When H interstitial near the amorphous Al2O3/amorphous InGaZnO4 interface (distance to interface 1 = 4.5 Å, in a-InGaZnO4, CN(O) = 1 at q = +1, CN(Ga) = 1 at q = -1) is calculated with HISS (remark: one site in one model; shallow levels aren't counted; its depth differs with its charge), the only stable charge state within the gap of amorphous InGaZnO4 is 1 e.

When an O vacancy with added 2 F near the interface of amorphous SiO2 on amorphous InGaZnO4 (1.6 Å into the amorphous SiO2 from interface 1) is calculated with HISS (remark: one site in one model; shallow levels aren't counted), the only stable charge state within the gap of amorphous InGaZnO4 is 0.00 e.